Computed values

Formula, Symmetry, Method, Remark, Result
AgAu4Zn, No. 12, r2SCAN, "metallic, and in good metals electrons carry most of the heat", B/G 8.00; P-wave velocity VP 3.20 km s⁻¹; sound velocity vT (shear mode) 1.05 km s⁻¹; Debye velocity 1.19 km s⁻¹; TD 138 K; minimum lattice thermal conductivity 0.45 W/m-K
ZnNi2AsO6, P1, r2SCAN+U, -, "slope of Eg versus pressure 3.1 meV/GPa; computed slope of Eg versus the natural logarithm of volume -0.57 eV; computed dE_g^dir/d ln V -0.63 eV; relative change in magnetic moment per unit volumetric strain, (dM/M)/(dV/V) 0.48; bulk modulus of elasticity 187 GPa"
alamosite (PbSiO3), -, r2SCAN, -, nearest-neighbour Si–O distance 1.60 Å; nearest-neighbour Pb–O distance 2.26 Å
SrMg2CuAu4, R-3m, r2SCAN, -, computed Eg^SOC 0.00 eV
SrZnOS, No. 36, r2SCAN + SOC, -, valence-band spin splitting 0.00 meV; SOC-induced conduction-band spin splitting 0.00 meV
Ag4ZnGa7, No. 164, r2SCAN, -, Ag 4d orbital occupancy per atom 9.8; occupied Ag 4d band center relative to the Fermi level -5.39 eV; Zn 3d orbital occupancy per atom 10; occupied Zn 3d band center relative to the Fermi level -7.81 eV; Ga 4s orbital occupancy per atom 1.3; occupied Ga 4s band center relative to the Fermi level -5.89 eV
NaY(IO3)4, No. 9, r2SCAN+rVV10 shifted to the HSE06 gap, -, direct absorption onset at α = 1 μm⁻¹ 4.75 eV; computed optical absorption onset relative to Eg 0.14 eV; direct absorption onset at α = 10 μm⁻¹ 5.11 eV; direct absorption coefficient at 589 nm 0.00 per μm; ideal solar cell efficiency for a 0.5 μm thick absorber with direct absorption only 0.0 %
C3H10NBr, P21/m, r2SCAN+rVV10, -, average electron effective mass 1.10 m_e